{"compound": "sudburyite (PdSb)", "space_group": "P63/mmc", "method": "PET-OMAD-S (machine-learned potential)", "remark": "without LO-TO splitting", "ω_max(Γ) [cm⁻¹]": 198}